DFT results

W$_4$Ni$_9$ in R$\bar{3}$m by PET-OMat-S (machine-learned potential) -> bulk modulus B$_0$ 249 GPa
Ba$_3$Lu$_2$O$_6$(101) surface in I4/mmm, 8.4 Å film by HSE06 -> mean nearest-neighbour distance 2.245 Å, z$_{max}$ − z$_{min}$ of the slab's atomic positions 7.883 Å, shortest interatomic contact 2.062 Å
Sr3TaTi2O9 in P-3m1 by r2SCAN+SOC -> electronic density of states near the Fermi level (within about 0.4 eV) 0.204 states/eV per atom
CoPtNi$_3$Al$_3$(110) surface in P4mm, 4.0 Å film by PBEsol -> electronic density of states near the Fermi level (within about 0.2 eV) 0.846 states/eV per atom
Pd5SnSe2, Mn substituting for Pd (10-fold site) in a sheet, 1 in 20 by HISS (remark: doubtful) -> M$_{tot}$ per cell 3 Bohr magnetons
Sr$_2$ZnNSb in P2$_1$/m, neutral $\mathrm{Sb_{Zn}}$, 30-atom cell by r2SCAN -> M$_{tot}$ per cell 1 Bohr magnetons, largest atomic spin magnetic moment 0.181 Bohr magnetons
Ti$_6$GeSi$_2$ in P31m, $\mathrm{Mg_{Ti}}$ (11-fold site), 1 in 18 by HISS -> electronic density of states near the Fermi level (within about 0.4 eV) 0.417 states/eV per atom
CaCO$_3$ in P$\bar{1}$ by HSE06 -> calculated band-gap energy 6.88 eV
Co$_3$Pd(100) surface in I4/mmm, 3.6 Å film by HISS (remark: doubtful: it includes the strain energy of another functional's geometry) -> surface energy γ 1.37 J m-2
CsRbNbVN$_4$ in F$\bar{4}$3m by PBEsol -> birefringence n$_∥$ − n$_⊥$ relative to the optic axis 0.000
TaVSi in Pnma by TASK -> electronic density of states near the Fermi level (within about 0.4 eV) 0.369 states/eV per atom
WPt6Zn in P4/mmm, neutral W vacancy, 32-atom cell by PBEsol -> electronic density of states near the Fermi level (within about 0.4 eV) 0.587 states/eV per atom
In2S3 in P-1, Bi substituting for S (site 1 of 3), 1 in 18 by PBEsol -> cell parameter a 3.924 Å, unit-cell parameter b 6.484 Å, lattice constant c 10.04 Å, average distance from the dopant site to its 4 nearest neighbors 2.979 Å, volume change per atom 6.781 %
Ti$_6$ZnBi in P$\bar{6}$m2 by r2SCAN+SOC (remark: doubtful: the average over energy may be far from the value at the Fermi level itself, and can even change the other way) -> electronic density of states near the Fermi level (within about 0.4 eV) 1.096 states/eV per atom
Y$_2$AgNi$_3$Ge$_4$ in C222, $\mathrm{Zn_{Ge}}$ (site 2 of 3), 1 in 12 by vdW-DF-C09 -> electronic density of states near the Fermi level (within about 0.4 eV) 0.496 states/eV per atom
CoPTe in P2$_1$/c by HSE06 (remark: doubtful) -> calculated smallest direct gap 1.093 eV
SrAuAg in P-6m2 by MACE-MPA-0 (machine-learned potential) -> formation energy from the elements -0.54 eV per atom
ZrTaSi, (001) film, about 7 Å thick (on the ordered crystal's own axes), with Ti for the outermost Zr by HSE03+SOC -> calculated band-gap energy 0.00 eV
Ag$_3$In in C2/m, $\mathrm{Ga_{In}}$, 1 in 8 by r2SCAN+SOC -> electronic density of states near the Fermi level (within about 0.4 eV) 0.300 states/eV per atom
Mn2FeAs in F-43m by PBEsol -> bulk modulus B$_0$ 236 GPa
Pt$_2$Cu$_3$Al$_4$ in P2/m, neutral $\mathrm{V_{Cu}}$ (next to 5 Al, 2 Cu and 3 Pt), 36-atom cell, from the pure elements by PBEsol -> defect formation energy 0.42 eV
InGa$_2$NAs$_2$ in Imm2 by AM05 (remark: doubtful: it includes the strain energy of another functional's geometry) -> formation energy from the elements -0.08 eV per atom
wolframite InNbO$_4$, $\mathrm{Ge_{In}}$, 1 in 4 by r2SCAN -> cell parameter a 4.792 Å, unit-cell parameter b 5.753 Å, lattice constant c 5.121 Å, average distance from the dopant site to its 6 nearest neighbors 2.025 Å, volume change per atom -2.745 %
Y$_4$SeS$_2$(10$\bar{1}$1) surface in R$\bar{3}$m, 16.6 Å film by r2SCAN+D3(BJ) -> electronic density of states near the Fermi level (within about 0.2 eV) 0.574 states/eV per atom
Pd2Au2AgCu2 in C2/m, (001) surface, 5.9 Å film by HSEsol (remark: doubtful: it includes the strain energy of another functional's geometry) -> surface energy γ 1.50 J m-2
Ag$_2$Zn$_2$TeO$_6$(010) surface in C2/m, 4.6 Å film by PBEsol -> E$_{vac}$ − E$_{VBM}$ 5.31 eV
La$_6$In$_2$GaGe in F222 by OFR2 -> electronic density of states near the Fermi level (within about 0.4 eV) 0.881 states/eV per atom
SrInSn$_4$ in Immm, neutral $\mathrm{V_{In}}$, 24-atom cell, from the pure elements by r2SCAN -> defect formation energy 0.09 eV
Y$_2$Ir$_3$PdGa$_4$ in C222, $\mathrm{Co_{Ir}}$ (4-fold site), 1 in 9 by mBEEF -> electronic density of states near the Fermi level (within about 0.4 eV) 0.523 states/eV per atom
ZrHfS$_3$Te in Cm by TM -> electronic density of states near the Fermi level (within about 0.4 eV) 0.187 states/eV per atom
Ti$_3$MnFe$_2$ in P4/mmm by PBEsol+DMFT -> largest lasting magnetic moment of any d shell in the paramagnetic regime 0.388 Bohr magnetons, instantaneous d-shell moment (maximum over sites) 1.884 Bohr magnetons
MgCoNi$_2$N in P4/mmm by PBEsol -> electronic density of states near the Fermi level (within about 0.4 eV) 0.679 states/eV per atom, degree of spin polarisation around E$_F$ -16.78 %, VRH shear modulus G 88.14 GPa, Young's modulus (Voigt–Reuss–Hill average) 229.7 GPa, elastic constant C$_{11}$ 332.2 GPa, elastic constant C$_{12}$ 118.1 GPa